{"compound": "FeCo2InN", "space_group": "#10", "system": "Co-site Al (AlCo), substituted fraction x = 1/12", "method": "r2SCAN meta-GGA", "density of electronic states g(E) within roughly 0.4 eV on either side of the Fermi level [states/eV per atom]": 0.455, "spin polarisation near the Fermi level [%]": -45.75, "M_tot per cell [μB]": 24.06, "highest spin moment of any atom [μB]": 2.317}
{"compound": "Zr3PdNiCuAl3", "space_group": "#174", "system": "neutral Ni-on-Zr antisite defect (NiZr), periodic cell with 27 atoms", "method": "rMS-RPBEl", "density of electronic states g(E) within roughly 0.4 eV on either side of the Fermi level [states/eV per atom]": 0.640}
{"compound": "Ru3CuAl4", "space_group": "#47", "system": "neutral Cu vacancy (VCu), periodic cell with 32 atoms", "method": "optPBE-vdW", "density of electronic states g(E) within roughly 0.4 eV on either side of the Fermi level [states/eV per atom]": 0.363}
{"compound": "AlB2-type yttrium diboride", "space_group": "#191", "method": "vdW-DF-C09", "density of electronic states g(E) within roughly 0.4 eV on either side of the Fermi level [states/eV per atom]": 0.334}
{"compound": "Mg3RhPt2", "space_group": "#164", "system": "Mg-site Zn (ZnMg) (next to 4 Pt and 4 Rh), substituted fraction x = 1/24", "method": "TM", "density of electronic states g(E) within roughly 0.4 eV on either side of the Fermi level [states/eV per atom]": 0.244}
{"compound": "Co2NiAgAl4", "space_group": "#65", "method": "r2SCAN meta-GGA", "density of electronic states g(E) within roughly 0.4 eV on either side of the Fermi level [states/eV per atom]": 0.451}
{"compound": "Ni3Si", "space_group": "Pm-3m", "method": "optB88-vdW", "density of electronic states g(E) within roughly 0.4 eV on either side of the Fermi level [states/eV per atom]": 0.633}
{"compound": "PbSn2ZnSe4", "space_group": "#10", "method": "DFT (PBEsol)", "density of electronic states g(E) within roughly 0.4 eV on either side of the Fermi level [states/eV per atom]": 0.187}
{"compound": "CrV2WN4", "space_group": "#187", "system": "neutral vanadium vacancy (Vac_V), periodic cell with 32 atoms", "method": "r2SCAN meta-GGA", "remark": "doubtful", "density of electronic states g(E) within roughly 0.4 eV on either side of the Fermi level [states/eV per atom]": 0.315, "M_tot per cell [μB]": 0.039, "highest spin moment of any atom [μB]": 1.880}
{"compound": "HfZrIr2W2", "space_group": "#44", "method": "HSE06 hybrid DFT", "density of electronic states g(E) within roughly 0.4 eV on either side of the Fermi level [states/eV per atom]": 0.605, "G_VRH [GPa]": 105.0, "E_VRH [GPa]": 276.8, "maximum zone-centre phonon frequency ω_max of the modelled cell [cm^-1]": 250.5, "Poisson's ratio (Voigt–Reuss–Hill average)": 0.319, "speed of sound (longitudinal, polycrystalline) [km s⁻¹]": 4.919}
{"compound": "PtSe", "space_group": "#166", "method": "r²SCAN+D3(BJ)", "density of electronic states g(E) within roughly 0.4 eV on either side of the Fermi level [states/eV per atom]": 0.493}
{"compound": "Y3AlC3", "space_group": "#51", "system": "Al-site Ga (GaAl), substituted fraction x = 1/4", "method": "r2SCAN meta-GGA", "density of electronic states g(E) within roughly 0.4 eV on either side of the Fermi level [states/eV per atom]": 0.288}
{"compound": "CaAg11Zn", "space_group": "P-1", "system": "neutral Ag vacancy (next to 9 Ag, 2 Ca and 1 Zn), 26-atom cell", "method": "AM05", "density of electronic states g(E) within roughly 0.4 eV on either side of the Fermi level [states/eV per atom]": 0.311}
{"compound": "Fe13In3", "space_group": "#38", "method": "r2SCAN meta-GGA", "density of electronic states g(E) within roughly 0.4 eV on either side of the Fermi level [states/eV per atom]": 0.552, "spin polarisation near the Fermi level [%]": -45.24, "highest spin moment of any atom [μB]": 2.843}
{"compound": "Ag3Cu4", "space_group": "#146", "system": "Cu-site Pd (PdCu) (site 1 of 2), substituted fraction x = 1/16", "method": "DFT (PBEsol)", "density of electronic states g(E) within roughly 0.4 eV on either side of the Fermi level [states/eV per atom]": 0.291}
{"compound": "SrMg2Sn4", "space_group": "#2", "method": "HISS", "density of electronic states g(E) within roughly 0.4 eV on either side of the Fermi level [states/eV per atom]": 0.310}